DFT results

When a surface Mo atom (bonded to 10 Mo, and to O of the adsorbate; 0.1 Å above the adsorbate-free surface's top heavy atom; one of 2 alike) beside intact adsorbed butanal on clean Mo(110) (at a coverage of 0.89/nm²) is calculated with r2SCAN on r2SCAN+rVV10 geometries, the Bader charge of Mo (ground state) is 0.21 e, the Bader charge of Mo (with the core hole, counting its charge) is -0.21 e and the range of the initial-state Mo 3d5/2 shifts over the like atoms (highest less lowest) is 0.07 eV.